When the gas-phase protolysis Ru(EtCp)(dmpd) + HI → Ru(EtCp)I + Hdmpd (Hdmpd: 2,4-dimethyl-1,3-pentadiene, dmpd: 2,4-dimethylpentadienyl) is calculated with PW6B95-D3(BJ)//ωB97X-D3(BJ) (remark: the same calculation in ωB97M-V missed its lab check on activation energies; a far lower saddle may exist), the ΔH_TS (298 K, singlet, step 1 of 2, vs. separated reactants) is -6.6 kJ mol⁻¹.
We ran HSE06 ΔSCF on r2SCAN+rVV10 geometries on an O atom (bonded to H and O; donating an H bond to O) of intact adsorbed H2O2 on dehydrated amorphous SiO2 with strained, exposed Si sites and 1.4 free OH/nm² (coverage = 0.69/nm2) (remark: its lab check passed, but had no case like this; one small patch, and a learned potential made the glass; the surface is metastable, as it has a lower form; less sure, as electrons probably drifted into a level that the hole pulls down) and found that its E_B(O 1s) (adsorbate-free surface E_vac = 0, calibrated to one experimental line) is 540.41 eV and its ΔBE(O 1s) vs. the substrate peak is 2.25 eV.
When Ta substituting for Si (Ta_Si) in β-silicon carbide (+1 charge state, 1 × 10²⁰ defects per cm³, excluding phonon scattering by free carriers) is calculated with HSE06 (partly with r2SCAN force constants) + T-matrix and Boltzmann transport (remark: the same calculation in r2SCAN missed its lab check on dopants that give free carriers; the defect's scattering is probably a little low; from a small supercell, whose images affect the defect strongly), the average rate of phonon scattering by defects at 2 THz from bond-stiffness changes alone is 0.17 ns⁻¹, the average rate of phonon scattering by defects at 3 THz from bond-stiffness changes alone is 0.88 ns⁻¹, the average rate of phonon scattering by defects at 4 THz from bond-stiffness changes alone is 3.0 ns⁻¹, the average rate of phonon scattering by defects at 6 THz from bond-stiffness changes alone is 20 ns⁻¹, the average rate of phonon scattering by defects at 8 THz from bond-stiffness changes alone is 79 ns⁻¹ and the average rate of phonon scattering by defects at 12 THz from bond-stiffness changes alone is 28 ns⁻¹.
We ran rev-vdW-DF2//r2SCAN+rVV10 on the reaction Mo(cht)(CO)3 → Mo(cht)(CO)2* + CO* (Mo(cht)(CO)3 = tricarbonyl(cycloheptatriene)molybdenum) at a full inhibitor layer of 3-hexyne (bound by hexyne → C6H9* + ½ H2; 3.4 per nm²), less one molecule per cell, on clean W(110) (1.48 nm² periodic slab model) (remark: not checked against measurements; a spectator ligand has slipped on or left its metal) and found that its adsorbed-product state energy with respect to the isolated reactants is -2.27 eV.
When bilayer α-In2Se3 with oppositely polarized layers (tetrahedral sides inward) sliding from AcBbA BcCaB into AcBbA CaAbC registry (2 GPa pressure applied perpendicular to the layers, first letter is the lowest site, anion sites in capitals) is calculated with r2SCAN+rVV10 (remark: not checked against measurements; a layer's own planes slip at some shifts, so it may keep its form only by symmetry), the lattice constant a (taken from the isolated layer and kept fixed) is 4.028 Å, the change in the electrostatic potential offset (upper vacuum plateau minus lower) is 8.4 mV and the half the magnitude of the change in 2D out-of-plane polarization on switching is 0.037 pC/m.
We ran rev-vdW-DF2 on an ordered monolayer of the carboxylic acid C7H6O2 (R-COOH → RCOO* + H*, R = phenyl, H* on a surface anion) on TiO2 (anatase, (101) surface, no adsorbates) (remark: this kind of calculation missed its lab check; at one density or more, protons moved, so the layer isn't quite the equation's product) and found that its most favourable monolayer density in terms of energy per molecule (of 2.58, 3.45 and 5.17) is 3.45 molecules/nm².
When Si interstitial migration in monoclinic hafnium oxide (path: the lowest for long-range travel within one plane, charge +4) is calculated with PBEsol (remark: not checked against measurements), the lowest principal value of the elastic dipole difference, saddle point minus orientation-averaged ground state (positive = expansive) is -18.2 eV, the middle eigenvalue of ΔP = P_saddle − ⟨P_ground state⟩, with ⟨ ⟩ the average over orientations (positive for lattice expansion) is 5.6 eV and the ΔP_max, largest principal elastic dipole of the transition state after subtracting the orientation-averaged ground-state dipole (positive for dilatation of the crystal) is 15.7 eV.
We ran PBEsol on HfBe5 in P6/mmm (relaxed using the r2SCAN functional) and found that its Sharvin conductance per unit area through the (0001) plane is 0.361 ×10¹⁵ S/m², its Sharvin conductance per unit area through the (10-10) plane is 0.418 ×10¹⁵ S/m², its Sharvin conductance per unit area through the (11-20) plane is 0.415 ×10¹⁵ S/m² and its Sharvin conductance per unit area through the (10-11) plane is 0.399 ×10¹⁵ S/m².
When the gas-phase dissociation Al(nPr)Cl → Al(nPr) + Cl is calculated with CCSD(T)//ωB97X-D3(BJ) (remark: not checked against measurements), the BDE at 0 K is 3.63 eV.
When CHCHCHCCH adsorbed on the (10-12) facet of NbSi2 with Si as the terminating layer is calculated with rev-vdW-DF2, the smallest bond length between C of the adsorbate and Si of the surface is 1.84 Å, the smallest bond length between C of the adsorbate and Nb of the surface is 2.33 Å, the longest C–H bond in the adsorbed species is 1.10 Å and the largest C-C bond length inside the adsorbate is 1.44 Å.
When a vacancy of Zr in ZrSiO4 in I41/amd (in its lowest form at each charge) is calculated with HSE06 (remark: a doubtful state; not checked against measurements), the (2-/4-) defect level above the top of the valence band is 2.08 eV.
We ran ωB97M-V//ωB97X-D3(BJ) on the Br⁻ + WBr4 dissociation channel of isolated WBr5⁻ (remark: not checked against measurements) and found that its reaction energy for dissociation at 0 K is 2.30 eV.